DFT results

At the PBE0@PBE level, Rb2CO3 (10-11) (No. 193) (4.1 Å thick layer) shows an E_vac − E_CBM of 0.4 eV.
At the HSE06@PBE level, a (001)-oriented film of SrTe (thickness ≈ 13 Å, Sn substituted for the outermost Sr) shows an E_vac − E_CBM of 3.9 eV.
At the SCAN level, Ga2AlPAs2 (010) (No. 44) (4.0 Å thick layer) shows an E_vac − E_CBM of 3.5 eV.
According to revTPSS, rutile SnO2 (001) (6.4 Å thick layer) has an E_vac − E_CBM of 5.9 eV. In experiments on SnO2 (P42/mnm), the electron affinity is 4.8 eV.